compound  case  theory  bond distance R(N–C) [Å]  bond distance R(N–Si) [Å]  N–Hf bond length to the surface [Å]  height z (z = 0 at the top heavy atom of the adsorbate-free surface) [Å]
HfO$_{2}$(-111) (monoclinic, hydroxylated, 2.3 terminal OH nm⁻² + 2.3 bridging OH nm⁻²)  N atom (bonded to 2 C and Si, and to Hf of the surface) of intact adsorbed SiH3(NEt2), areal coverage of 0.76 per square nanometer  r2SCAN+rVV10  1.49  1.86  2.55  0.7